Computed values

| crystal | symmetry | functional | result |
|---|---|---|---|
| Ca6Bi2AsP | P21/c | r²SCAN+rVV10 | average Bader volume of Ca 16.4 Å³; average Bader volume of Bi 65.0 Å³; average Bader volume of As 45.3 Å³; average Bader volume of P 42.5 Å³ |
| Ca2AuGa3 | No. 69 | r²SCAN | volume-normalized absorption cross section of a small nanosphere in water (400–700 nm) 28 μm²/μm³; volume-normalized absorption cross section of a small nanosphere in water (700–1350 nm) 4.5 μm²/μm³ |
| Sc6O5 | No. 12 | r²SCAN | closest Sc–O contact distance 2.20 angstrom |
| Cs3La2AcSe6 | C2/m | r²SCAN+rVV10 | volume 36.5 Å3/atom |
| ZrRu2RhB | No. 123 | r²SCAN | bulk modulus B0 249 GPa |
| YbCd(OH)2Cl2 | No. 156 | HSE06 | theoretical min. direct gap 0.39 eV |
| Sc2MoMn | No. 99 | r²SCAN | μ_0M_s 0.26 T; spin polarisation P(EF) -17 % |
| Ag3Cu4F12 | C2/m | r²SCAN+U | net magnetic moment μ 0.00 μ_B/atom |
| CsScIn2Br6 | No. 14 | r²SCAN+rVV10 | enthalpy of formation -1.48 eV/atom |
| ScAg8 | No. 139 | r²SCAN | average Bader volume of Sc 11.2 Å³; average Bader volume of Ag 18.5 Å³ |
| C12H22N6O10 | No. 2 | r²SCAN+rVV10 | Pugh ratio (K/G) 2.61; vl 3.70 km s⁻¹; speed of sound (transverse waves) 1.87 km s⁻¹; average sound velocity 2.09 km s⁻¹; θ_Debye 304 K; minimal lattice thermal conductivity (k_min) 0.98 W m-1 K-1 |
| Sr2RhTeO6 | No. 12 | r²SCAN | average Bader volume of Sr 16.3 Å³; average Bader volume of Rh 17.3 Å³; average Bader volume of Te 8.9 Å³; average Bader volume of O 13.2 Å³ |
| Tl2Mn2ZrS4 | No. 12 | r²SCAN | net magnetic moment μ 0.00 μ_B/atom |
| NaPu(HF2)2F2 | No. 14 | r²SCAN+U | average Bader volume of Na 8.2 Å³; average Bader volume of Pu 18.2 Å³; average Bader volume of H 0.9 Å³; average Bader volume of F 16.0 Å³ |
| La6PtTe5 | C2/m | r²SCAN+rVV10 | mean Bader charge on lanthanum atoms 1.54 e; mean Bader charge on platinum atoms -2.32 e; mean Bader charge on tellurium atoms -1.39 e |
| Mg2FeWO6 | No. 14 | r²SCAN+U | second-order elastic constant C11 256 GPa; second-order elastic constant C12 123 GPa; second-order elastic constant C13 93.6 GPa; second-order elastic constant C22 330 GPa; second-order elastic constant C23 104 GPa; second-order elastic constant C33 167 GPa |
| TiRh4Zn2Ge | P4/mmm | r²SCAN | ε′(633 nm) 15; dielectric loss factor ε″ at 633 nm wavelength 21 |
| TiMoIr6 | P-6m2 | r²SCAN | interband contribution to ε2 at 0.5 eV 46; interband contribution to ε2 at 0.75 eV 42; interband contribution to ε2 at 1 eV 37; interband contribution to ε2 at 1.25 eV 34; interband contribution to ε2 at 1.5 eV 36; interband contribution to ε2 at 2 eV 43 |
| Sr2LaSbO6 | No. 14 | r²SCAN | effective hole mass along a direction tilted 12° from the normal to the a–b plane 2.6 m_0; mh* (∥ b) 6.0 m_0; hole effective mass at 12 degrees from the crystallographic a direction 8.1 m_0 |
| Ir2ZrSn | P63/mmc | r²SCAN | unscreened free-carrier plasma energy ħω_p 4.36 eV; lowest of the three principal unscreened plasma energies 3.40 eV; lowest plasmon energy ħω_pl 13.94 eV; solar absorptance at zero transmittance 48 %; visible transmittance T_vis at a film thickness of 10 nm 21 %; hyperbolic window width 0.00 eV |
| ZnCo2S4 | No. 227 | r²SCAN | number of 3d electrons per zinc atom in filled states 10; VBM-referenced center of mass of the occupied Zn 3d partial DOS -6.91 eV; number of 3d electrons per cobalt atom in filled states 7.6; VBM-referenced center of mass of the occupied Co 3d partial DOS -1.67 eV; number of 3p electrons per sulfur atom in filled states 4.7; VBM-referenced center of mass of the occupied S 3p partial DOS -3.59 eV |
| CuSeS | No. 10 | r²SCAN | Cu 3d partial density of states at the Fermi level per eV per Cu atom 0.38; Se 4p partial density of states at the Fermi level per eV per Se atom 0.43; S 3p partial density of states at the Fermi level per eV per S atom 0.47 |
| NaAlCrF6 | No. 74 | r²SCAN+U shifted to the HSE06 gap | n∞ 1.40; optical permittivity ε_opt 1.95; 589 nm refractive index 1.40; optical birefringence (λ → ∞) 0.029; birefringence at a wavelength of 589 nm 0.033; constringence 76 |
| InSnSe | I4/mmm | r²SCAN+rVV10 | wavelength of the dip in reflectivity 410 nm; reflectance at the dip 51 % |
| ZrNiSiP | No. 129 | r²SCAN | number of 4d electrons per zirconium atom in filled states 3.3; occupied Zr 4d band center relative to the Fermi level -2.76 eV; number of 3d electrons per nickel atom in filled states 8.8; occupied Ni 3d band center relative to the Fermi level -2.49 eV; number of 3p electrons per silicon atom in filled states 2.8; occupied Si 3p band center relative to the Fermi level -3.55 eV |
| K3NpO4(O2) | No. 14 | HSE06 | theoretical min. direct gap 2.52 eV; theoretical Eg (with SOC) 2.31 eV; theoretical direct gap Eg,dir with spin-orbit coupling included 2.37 eV |
| CaMo2O4 | Fd-3m | r²SCAN | Curie–Weiss temperature -631 K |
| FePt2Cu | R-3m | r²SCAN | spectral reflectance R(λ) at 450 nm 57 %; spectral reflectance R(λ) at 550 nm 62 %; spectral reflectance R(λ) at 633 nm 67 %; spectral reflectance R(λ) at 650 nm 68 % |
| GeSbP | No. 6 | r²SCAN+rVV10 | closest Ge–P contact distance 2.36 angstrom; closest Ge–Sb contact distance 2.68 angstrom |
| C16H24CoN6O12 | No. 2 | r²SCAN+rVV10 | μ_0M_s 0.067 T |
| Sc3PuS4 | No. 166 | r²SCAN | unscreened free-carrier plasma energy ħω_p 3.82 eV; lowest of the three principal unscreened plasma energies 2.39 eV; lowest plasmon energy ħω_pl 18.51 eV; plasmonic figure of merit −ε′/ε″ at 633 nm 1.0; solar absorptance at zero transmittance 39 %; visible transmittance T_vis at a film thickness of 10 nm 61 % |
| As2Te2O9 | Cc | r²SCAN | me* (DOS) 0.98 m_0; electron effective density of states (Nc) at room temperature 2.4e+19 per cm³; CB1–CB2 separation 0.17 eV; hole effective mass 3.7 m_0; density-of-states mass md* for holes 3.3 m_0; Nv at room temperature 1.5e+20 per cm³ |